Task: estimate the r²SCAN+U result for monoclinic Fe5(PO4)3(OH) [P21] (remark: the magnetic order is undecided).
Answer: net moment 0.2 μB per atom

Q: What does HSE give for tetragonal Ba2WCu2P4 [P42/nnm]?
A: The calculated least direct gap is 0.98 eV.